β-Si3N4 [P6_3/m, no. 176], Pt in an interstitial position, charge -1, spin 1/2, about C3h symmetry, nucleus: N with 3 Si at 1.74 to 1.77 Å, 2.55 Å from the atom with the most spin, mean of 3 alike
functional: DD-PBE0 on HSE06 geometries
remark: this charge is never the stable one
¹⁴N isotropic hyperfine coupling constant: 13.4 MHz
axial part b of the ¹⁴N hyperfine interaction (A∥ = a_iso + 2b): 4.29 MHz
quadrupolar coupling constant C_Q for nitrogen-14: -1.63 MHz
integrated spin magnetization in the atom's Voronoi volume: 0.081 electrons

GaN, antisite N on the Ga sublattice, charge +1, spin 1/2, about C3v symmetry, nucleus: N with 1 N at 1.45 Å and 3 Ga at 2.04 to 2.14 Å, 1.45 Å from the atom with the most spin, mean of 3 alike
functional: DD-PBE0 on HSE06 geometries
¹⁴N isotropic hyperfine coupling constant: 1.77 MHz
axial part b of the ¹⁴N hyperfine interaction (A∥ = a_iso + 2b): 3.17 MHz
quadrupolar coupling constant C_Q for nitrogen-14: 5.33 MHz
integrated spin magnetization in the atom's Voronoi volume: 0.048 electrons